First-principles data

## copper nickel silicide (Cu₂NiSi) (P4/mmm)
HSE06 results
calculated band gap: 0.0 eV

## calcium cadmium selenide (Ca₄CdSe₅) (R-3m)
HSE06 results
calculated band gap: 3.0 eV